Simulation summary

At the DFT (r2SCAN) level, Sc3Te2Se2 (space group C2/m) shows a ρ<sub>calc</sub> of 4.98 g/cm^3, a signed distance to the hull of all other phases (positive above) of 24 meV per atom and a DOS(E<sub>F</sub>) of 0.42 per eV per atom.

At the DFT (r2SCAN) level, Sr<sub>4</sub>AuZn<sub>3</sub> (space group Pmm2, no. 25) shows a ρ<sub>calc</sub> of 5.00 g/cm^3, a signed distance to the hull of all other phases (positive above) of 5 meV per atom, a cohesive energy per atom of 2.24 eV atom⁻¹ and a DOS(E<sub>F</sub>) of 0.75 per eV per atom.

At the DFT (r2SCAN) level, Tb<sub>7</sub>MnI<sub>12</sub> (space group R-3, no. 148) shows a ρ<sub>calc</sub> of 5.85 g/cm^3 and a signed distance to the hull of all other phases (positive above) of -11 meV per atom.

At the DFT (r2SCAN) level, Mg<sub>7</sub>Ga (space group P-6m2, no. 187) shows a ρ<sub>calc</sub> of 2.34 g/cm^3, a signed distance to the hull of all other phases (positive above) of 36 meV per atom, a cohesive energy per atom of 1.88 eV atom⁻¹ and a DOS(E<sub>F</sub>) of 0.35 per eV per atom.

At the DFT (r2SCAN) level, Y<sub>2</sub>CdGe<sub>2</sub> (space group P4/mbm, no. 127) shows a ρ<sub>calc</sub> of 6.47 g/cm^3, a signed distance to the hull of all other phases (positive above) of -37 meV per atom, a cohesive energy per atom of 4.23 eV atom⁻¹ and a DOS(E<sub>F</sub>) of 0.29 per eV per atom.

According to DFT (r2SCAN), Sc<sub>4</sub>InN<sub>3</sub> (space group P6<sub>3</sub>/mmc, no. 194) has a ρ<sub>calc</sub> of 4.93 g/cm^3, a signed distance to the hull of all other phases (positive above) of -1 meV per atom, a cohesive energy per atom of 5.89 eV atom⁻¹ and a DOS(E<sub>F</sub>) of 0.24 per eV per atom.

At the r2SCAN+rVV10 level, CsSmSe<sub>4</sub> (space group P4/nbm, no. 125) shows a ρ<sub>calc</sub> of 5.54 g/cm^3 and a signed distance to the hull of all other phases (positive above) of -13 meV per atom.

At the DFT (r2SCAN) level, MgZn2S3 (space group Cmc21) shows a ρ<sub>calc</sub> of 3.38 g/cm^3, a signed distance to the hull of all other phases (positive above) of 16 meV per atom and a cohesive energy per atom of 3.44 eV atom⁻¹.

At the DFT (r2SCAN) level, Rb<sub>2</sub>OsO<sub>5</sub> (space group I4mm, no. 107) shows a ρ<sub>calc</sub> of 4.53 g/cm^3, a signed distance to the hull of all other phases (positive above) of 34 meV per atom and a cohesive energy per atom of 4.41 eV atom⁻¹.

According to DFT-PBEsol, Sc3AlC4 (space group Immm) has a ρ<sub>calc</sub> of 3.85 g/cm^3, a signed distance to the hull of all other phases (positive above) of -42 meV per atom and a DOS(E<sub>F</sub>) of 0.23 per eV per atom.

According to DFT-PBEsol, BaThN<sub>2</sub> (space group P6<sub>3</sub>/mmc, no. 194) has a ρ<sub>calc</sub> of 8.65 g/cm^3.

At the hybrid DFT (HSE06) level, PmTiO<sub>3</sub>Cl (space group C2/m, no. 12) shows a ρ<sub>calc</sub> of 4.86 g/cm^3 and a signed distance to the hull of all other phases (positive above) of -10 meV per atom.